Simulation summary

With PBEsol, with HSE06's band energies, we obtain for DyAlO3 (space group Pnma) an ambipolar charge-carrier mobility (μ_amb) of 7.4 cm² V⁻¹ s⁻¹.
With PBEsol, with HSE06's band energies, we obtain for InAlTe₃ (space group No. 9) an ambipolar charge-carrier mobility (μ_amb) of 68.1 cm² V⁻¹ s⁻¹.
With PBEsol, with HSE06's band energies, we obtain for Be₂Si₂As₃P (space group No. 5) an ambipolar charge-carrier mobility (μ_amb) of 605 cm² V⁻¹ s⁻¹.